DFT results

Q: What does r2SCAN+rVV10 give for GdSc22NbTe12Se24 (space group Pm)?
A: The elastic shear modulus is 31 GPa and the elastic modulus is 76 GPa.

Q: What does r2SCAN+rVV10 give for Be1 O4 Sr3 (space group R-3c)?
A: The elastic shear modulus is 53 GPa and the elastic modulus is 134 GPa.

Task: estimate the DFT (r2SCAN) result for Mg2CrO5 (space group C2/m).
Answer: elastic shear modulus 33 GPa and elastic modulus 83 GPa

Task: estimate the DFT (r2SCAN) result for Ge1 O4 Pb1 (space group I41/a).
Answer: elastic shear modulus 49 GPa and elastic modulus 132 GPa

Task: estimate the DFT (r2SCAN) result for Ba18NiHf8O36 (space group I4/mmm).
Answer: elastic shear modulus 61 GPa and elastic modulus 156 GPa

Q: What does DFT (r2SCAN) give for C9 Gd1 Hf16 N36 Ta1 (space group P3)?
A: The elastic shear modulus is 31 GPa and the elastic modulus is 86 GPa.

Q: What does DFT (r2SCAN) give for Pm8Al3N6 (space group P-3m1)?
A: The elastic shear modulus is 74 GPa and the elastic modulus is 182 GPa.

Task: estimate the r2SCAN+rVV10 result for Mg2CdZn2Se5 (space group Imm2).
Answer: elastic shear modulus 20 GPa and elastic modulus 55 GPa

Q: What does DFT (r2SCAN) give for Ge3 O6 Ti1 (space group R3)?
A: The elastic shear modulus is 24 GPa and the elastic modulus is 60 GPa.

Task: estimate the DFT (r2SCAN) result for Ba1 Rh1 Si1 (space group P4/nmm).
Answer: elastic shear modulus 21 GPa and elastic modulus 52 GPa

Task: estimate the DFT (r2SCAN) result for Au4 Co1 Ru1 Si6 Y3 (space group I-4m2).
Answer: elastic shear modulus 65 GPa and elastic modulus 170 GPa

Q: What does DFT (r2SCAN) give for As3 Cs8 Ge12 Li4 Sb1 (space group R3)?
A: The elastic shear modulus is 12 GPa and the elastic modulus is 29 GPa.